Calculated properties

| formula | system | method | remark | result |
|---|---|---|---|---|
| interstitial H near the interface of pseudomorphic Al0.5Ga0.5N on GaN(0001) | 6.3 Å into the Al0.5Ga0.5N from interface 1, the Ga face, (0001), of GaN against Al0.5Ga0.5N, bonded to 1 Ga + 1 N at charge +1, bonded to 2 Al + 1 Ga at charge -1 | TASK | one site in one model; one charge is only metastable; the H stays a proton, with its electrons on the stack's own atoms; the same calculation in HSE06 missed its lab check | ε(+1/0) − E_VBM, GaN 3.50 eV |
| an O vacancy with added H near the interface of Al2SiO5 on GaN(0001) | 0.8 Å into the amorphous Al2SiO5 from interface 1, the Ga face, (0001), of GaN against Al2SiO5 | HSE | one site in one model; one charge is only metastable; the passivant doesn't stay bonded at the defect; this method missed its lab check | ε(+3/+2) − E_VBM, GaN 4.11 eV; ε(+2/+1) − E_VBM, GaN -0.35 eV |
| O interstitial near where HfO2 meets the (0001) face of GaN | d = 4.4 Å into a-HfO2 from interface 2 (GaN N face (000-1) / HfO2), 3×Hf + 1×O in the 0 state, 4×Hf in the -2 state | r²SCAN | one site in one model; a metastable level in HSE06; not converged with the cell's size; the same calculation in HSE06 missed its lab check | ε(-1/-2) − E_VBM, GaN 0.08 eV |
| V_O + H near the Al2O3/GaN(0001) interface | Ga-face (0001) GaN/a-Al2O3 interface 1, 1.1 Å into the Al2O3 | r²SCAN | one site in one model; the passivant doesn't stay bonded at the defect; includes a wider rearrangement of the stack; the same calculation in HSE06 missed its lab check | ε(+3/+1) − E_VBM, GaN 0.67 eV |
| H-decorated V_N near the interface between Si3N4 and the polar GaN surfaces | Ga-face (0001) GaN/a-Si3N4 interface 1, 1.5 Å into the Si3N4 | HISS | one site in one model; the passivant doesn't stay bonded at the defect; the defect moves or rebonds away from this site; the same calculation in HSE06 missed its lab check | ε(+2/0) − E_VBM, GaN 2.07 eV |
| Ga_Si defect near the interface of SiO2 with the polar faces of GaN | GaN(000-1)/a-SiO2, N face, interface 2, 1.3 Å into a-SiO2, site coordinated by 1 N + 3 O | HSE | one site in one model; a metastable level; involves a charge at which the stack's own anions bond to each other; this method missed its lab check | ε(+1/0) − E_VBM, GaN 1.56 eV; (+1/0) charge transition level below the CBM of GaN 1.65 eV; (+1/0) charge transition level above the VBM of amorphous SiO2 2.61 eV; thermodynamic transition level (+1/0), energy below the conduction band minimum of amorphous SiO2 4.86 eV |
| Si on Ga's site with added H near the interface of pseudomorphic Al0.25Ga0.75N on GaN(0001) | at a depth of 3.6 Å in GaN, measured from interface 1 between its Ga face (0001) and Al0.25Ga0.75N | r²SCAN | one site in one model; one charge is only metastable; the passivant doesn't stay bonded at the defect; the same calculation in HSE06 missed its lab check | ε(+2/+1) − E_VBM, GaN 2.77 eV |